Crystal; System; Theory; Theoretical energy band gap [eV]
TiAl (titanium aluminide); film with its surfaces parallel to the (110) planes, ~8 Å thick ({100} of the parent cubic lattice), outermost Al replaced by Ga; r2SCAN meta-GGA; 0.0